Calculated properties

At the r2SCAN+rVV10 level, non-crystalline germanium-antimony-tellurium-sulfur (17 at.% Ge, 20 at.% Sb, 36 at.% Te and 27 at.% S) (remark: a learned potential made the glass) shows a density of 4.788 g/cm³, an E of 19.5 GPa, an average coordination number Z of 2.61, a mean bond distance of 2.597 angstrom and a formation energy per atom of -0.0908 eV per atom.
At the r2SCAN+rVV10 level, amorphous B50Si50 oxynitride with 39% N (remark: a learned potential made the glass) shows a density of 2.268 g/cm³, an E of 89.5 GPa, a mean coordination of the cations of 3.47, a mean bond distance of 1.563 angstrom and a formation energy per atom of -1.98 eV per atom.
According to r2SCAN+rVV10, non-crystalline germanium-antimony-tellurium-selenium (21 at.% Ge, 25 at.% Sb, 25 at.% Te and 29 at.% Se) (remark: a learned potential made the glass) has a density of 5.339 g/cm³, an E of 23.6 GPa, an average coordination number Z of 2.75, a mean bond distance of 2.667 angstrom and a formation energy per atom of -0.0679 eV per atom.
According to r2SCAN+rVV10, non-crystalline gallium-silicon-selenium (30 at.% Ga, 15 at.% Si and 55 at.% Se) (remark: a learned potential made the glass) has a density of 4.342 g/cm³, an E of 34.7 GPa, an average coordination number Z of 3.10, a mean bond distance of 2.409 angstrom and a formation energy per atom of -0.455 eV per atom.
According to r²SCAN, amorphous cobalt-nickel-boron (54 at.% Co, 26 at.% Ni and 20 at.% B) (remark: a learned potential made the glass) has a density of 8.387 g/cm³, an average coordination number Z of 12.1, a mean bond distance of 2.393 angstrom and a formation energy per atom of 0.0182 eV per atom.
According to r2SCAN+rVV10, non-crystalline Ge₂As₅Te₃ (remark: a learned potential made the glass) has a density of 5.184 g/cm³, an E of 28.9 GPa, an average coordination number Z of 2.92, a mean bond distance of 2.557 angstrom and a formation energy per atom of 0.0915 eV per atom.
According to r2SCAN+rVV10, non-crystalline Al₂₀.₉Si₂₀.₁O₃₃.₆N₂₅.₃ (remark: a learned potential made the glass) has a density of 2.917 g/cm³, an E of 175 GPa, a mean coordination of the cations of 4.19, a mean bond distance of 1.774 angstrom and a formation energy per atom of -2.20 eV per atom.
At the r2SCAN+rVV10 level, amorphous Ti62Bi24Ta14 oxide (remark: a learned potential made the glass) shows a density of 5.895 g/cm³, an E of 92.6 GPa, a mean coordination of the cations of 5.73, a mean bond distance of 2.046 angstrom and a formation energy per atom of -2.86 eV per atom.